Within PBE+U, CO6Ti2 in C222 is found to have a calculated smallest direct gap of 3.252 eV.
Within GW (G0W0 from LDA), Cd2MgTe3 in P3m1 is found to have a calculated band gap of 1.80 eV.
Within GGA-PBEsol, PbGa2ZrO6 in R32 is found to have a calculated smallest direct gap of 2.597 eV.
Experiment gives GaInO3 (β-Ga2O3 type, C2/m) at ambient pressure a band gap of 3.3 eV (approximate). Within HSE06@PBE, hexagonal GaInO3 in P6_3/mmc (at 6 GPa) is found to have a calculated smallest direct gap of 3.654 eV.